Calculated properties

[DFT (r2SCAN)] Al1 Ga4 P1 Sb4 (#160), (11-20) surface plane, film thickness 6.4 Å: avg. NN distance rNN = 2.557 angstrom, distance between the top and bottom atomic planes of the slab = 4.888 angstrom, shortest interatomic distance = 2.318 angstrom
[DFT (r2SCAN)] Au2 Mg1 Y1 Zn2 (#164), (11-20) surface plane, film thickness 8.9 Å: avg. NN distance rNN = 2.688 angstrom, distance between the top and bottom atomic planes of the slab = 6.919 angstrom, shortest interatomic distance = 2.545 angstrom
[DFT (PBEsol)] Al4 Co2 Pt1 Ru1, (11-20) film, ~8 Å thick ({110} of the parent cubic lattice), outermost Al replaced by Ga: avg. NN distance rNN = 2.472 angstrom, thickness d from the bottommost to the topmost atom = 6.617 angstrom, nearest-neighbour distance from a substitution site to the rest of the slab = 2.495 angstrom
[DFT (r2SCAN)] Mo3 V2 (#166), (10-11) surface plane, film thickness 3.6 Å: avg. NN distance rNN = 2.344 angstrom, distance between the top and bottom atomic planes of the slab = 2.354 angstrom, shortest interatomic distance = 2.291 angstrom
[DFT (PBEsol)] Co1 Pt1, (001) film, around 7 angstroms thick, outermost platinum swapped out for palladium: avg. NN distance rNN = 2.501 angstrom, thickness d from the bottommost to the topmost atom = 5.032 angstrom, nearest-neighbour distance from a substitution site to the rest of the slab = 2.584 angstrom
[r2SCAN+D3(BJ)] Hf1 Se3 Te3 Zr2 (#8), sheet, 1L nanosheet: avg. NN distance rNN = 2.747 angstrom, thickness d from the bottommost to the topmost atom = 3.718 angstrom, lattice parameter a = 3.875 angstrom, cell length b = 20.19 angstrom
[DFT (r2SCAN)] Ni2 Sc1 Zn1 (#123), (110) surface plane, film thickness 8.8 Å: avg. NN distance rNN = 2.489 angstrom, distance between the top and bottom atomic planes of the slab = 7.020 angstrom, shortest interatomic distance = 2.391 angstrom
[DFT (r2SCAN)] Bi4 Hf5 (#87), (001) surface plane, film thickness 3.8 Å: avg. NN distance rNN = 2.911 angstrom, distance between the top and bottom atomic planes of the slab = 3.031 angstrom, shortest interatomic distance = 2.907 angstrom
[hybrid DFT (HSE06)] SrTa2O6 (strontium metatantalate) (#162), (11-20) surface plane, film thickness 7.9 Å: avg. NN distance rNN = 1.971 angstrom, distance between the top and bottom atomic planes of the slab = 7.171 angstrom, shortest interatomic distance = 1.776 angstrom
[DFT (PBEsol)] NbRh, (101) film, about 11 Å thick, with Zr for the outermost Nb: avg. NN distance rNN = 2.686 angstrom, thickness d from the bottommost to the topmost atom = 9.377 angstrom, nearest-neighbour distance from a substitution site to the rest of the slab = 2.721 angstrom
[DFT (r2SCAN)] B1 Cr1 W1 (#62), (001) surface plane, film thickness 10.6 Å: avg. NN distance rNN = 2.181 angstrom, distance between the top and bottom atomic planes of the slab = 9.152 angstrom, shortest interatomic distance = 2.080 angstrom
[DFT (PBEsol)] perovskite lanthanum vanadite (#62), (100) surface plane, film thickness 11.0 Å (remark: not the ground state): avg. NN distance rNN = 2.031 angstrom, distance between the top and bottom atomic planes of the slab = 10.13 angstrom, shortest interatomic distance = 1.880 angstrom